Computed values

We ran r2SCAN meta-GGA on ZrTiSi4 (Amm2) and found that its density of states N(E) averaged over approximately E_F ± 0.4 eV is 0.242 states/eV per atom.